Computed values

Task: estimate the r2SCAN result for Hg5ZnS2Te4 (P3m1) (on the lattice of Cd5ZnS2Te4).
Answer: average nearest-neighbor distance 2.635 Å and average distance from the Hg site to its 4 nearest neighbors 2.740 Å

Q: What does BEEF-vdW give for Zr5Si (#65) (constrained to the Ta5Si lattice)?
A: The calculated E_gap is 0.00 eV.

Q: What does PET-OMat-S (machine-learned potential) give for TaNb5 (#65) (constrained to the TaMo5 lattice)?
A: The wavenumber of the lowest-lying optical phonon at the Brillouin zone centre (negative if imaginary) is 141.1 cm⁻¹.

Task: estimate the r2SCAN result for Nb2RuAg (#123) (constrained to the Nb2RuNi lattice).
Answer: density of states within about 0.2 eV of the Fermi energy 0.723 states/eV per atom and average band velocity magnitude at E_F 5.406 10⁵ m/s

Q: What does r2SCAN give for CuCN2 (#63) (remark: doubtful: the cells may be in different spin or electronic states, so their differences needn't come from the stated change)?
A: The ω_max(Γ) of the simulation cell is 1974 cm⁻¹.

Q: What does LDA give for Ca2LaLu (#99)?
A: The formation energy is 0.07 eV per atom.

Q: What does BKS (force field) give for moganite (SiO2) ((010)-plane biaxial strain: +1%) (remark: doubtful)?
A: The total energy per atom referenced to zero strain is 1.510 meV/atom and the mean biaxial stress (tension positive) is 1.984 GPa.

Q: What does LDA give for IrIn6 (P4/mmm) (at 4 GPa)?
A: The calculated E_gap is 0.00 eV.